Formula; Symmetry; Functional; Atomic volume [Å³/atom]
ZrMo; No. 129; EAM (force field); 18.8
Pd5In; No. 189; r²SCAN+rVV10; 15.4